Computed values

* MoS3SeW (R3m), -3% isotropic strain within the (0001) plane: rev-vdW-DF2 strain perpendicular to the (0001) plane 1.862 %
* Li5Sb (R32), -0.8% isotropic strain within the (0001) plane: GGA-PBE strain perpendicular to the (0001) plane 0.219 %
* MgO3Sn (R3m), -1% isotropic strain within the (0001) plane: rev-vdW-DF2 strain perpendicular to the (0001) plane 1.153 %
* α-BiFeO3, +0.75% isotropic strain within the (0001) plane: r²SCAN strain perpendicular to the (0001) plane -0.519 %
* MoTe4W (P-6m2), -1.5% isotropic strain within the (0001) plane: rev-vdW-DF2 strain perpendicular to the (0001) plane 0.766 %
* Mo3S8Ta (P-6m2), +1.5% isotropic strain within the (0001) plane: PBE+D3(BJ) strain perpendicular to the (0001) plane -0.403 %
* CNNbTa (P3m1), -2.4% isotropic strain within the (0001) plane: GGA-PBE strain perpendicular to the (0001) plane 2.237 %
* α-Si3N4 (P31c), +1.5% biaxial strain in the (0001) plane: GGA-PBE strain perpendicular to the (0001) plane -0.770 %